Simulation summary

| crystal | symmetry | system | method | site-averaged zirconium 3d5/2 XPS binding energy calculated with a core hole [eV] | maximum Zr 3d5/2 BE difference between sites [eV] |
|---|---|---|---|---|---|
| zirconium vanadium silicide (ZrVSi) | P4/nmm | element: Zr | r2SCAN, with a core hole | 178.61 | 0.00 |